Simulation summary

formula	system	method	remark	zero-point correction to the forward barrier (with hydrogen) [eV]	zero-point correction to the forward barrier (with deuterium) [eV]	zero-point correction to the reverse barrier (with hydrogen) [eV]	zero-point correction to the reverse barrier (with deuterium) [eV]	zero-point correction to the reaction energy (with hydrogen) [eV]	zero-point correction to the reaction energy (with deuterium) [eV]
host O atom near the a-SiO$_2$/β-Ga$_2$O$_3$($\bar{2}$01) interface	0.4 Å into the amorphous SiO2 from interface 1, total charge +1, reaction: O-H → H on another O, sought towards the channel's middle	DFT (r2SCAN)	one path at one site in one model; the reactants have a lower arrangement; only H's modes are counted, with one too many at the saddle; not checked against measurements	-0.099	-0.070	-0.120	-0.085	0.021	0.015
a Ga dangling bond (backed by two As and one O) near the interface of Al2O3 on cation-terminated In0.5Ga0.5As(001)	0.5 Å into the In0.5Ga0.5As from interface 1, the upper cation-terminated (001) face of In0.5Ga0.5As against Al2O3, total charge -1, reaction: Ga-H → H in one of that atom's back bonds	DFT (r2SCAN)	one path at one site in one model; the bonds that change differ from those named; a carrier stays in the bands, so the reacting atoms have another charge; only H's modes are counted, with one too many at the saddle; not checked against measurements	-0.061	-0.043	-0.045	-0.032	-0.016	-0.012
N3≡Ga• dangling bond near the HfO$_2$/GaN(0001) interface	0.7 Å into the GaN from interface 1, the Ga face, (0001), of GaN against HfO2, total charge 0, reaction: Ga-H + HF → Ga-F + H2	DFT (r2SCAN)	one path at one site in one model; only H's modes are counted, with one too many at the saddle; not checked against measurements	0.041	0.029	0.069	0.049	-0.028	-0.020
•Ge≡Ge3 defect near the GeO$_2$/Ge(001) interface	1.5 Å into the Ge from interface 2, total charge 0, reaction: Ge• + H2O → Ge-OH + H	DFT (r2SCAN)	one path at one site in one model; the end is hardly a minimum; more than one step, with one saddle converged; only H's modes are counted; not checked against measurements	-0.288	-0.203	-0.013	-0.009	-0.274	-0.194